First-principles data

compound  case  functional  remark  result
reaction Ir(EtCp)(chd)* → Ir(EtCp)* + chd* on Ir(100)  chd: 1,3-cyclohexadiene  r2SCAN+rVV10//rev-vdW-DF2  the same calculation in rev-vdW-DF2 missed its lab check; an adsorbed state has a lower form, perhaps behind a barrier; a much lower path may exist; DFT didn't follow the whole path  activation energy from the adsorbed reactant 2.69 eV
V_As carrying 2 extra H atoms near the Al2O3 interface with cation-terminated In0.5Ga0.5As(001)  2.0 Å from interface 1 into the In0.5Ga0.5As, whose upper (001) face is cation-terminated and abuts Al2O3  HISS  one site in one model; includes a wider rearrangement of the stack; the same calculation in HSE06 missed its lab check  ε(+1/-1) − E_VBM, In0.5Ga0.5As 0.81 eV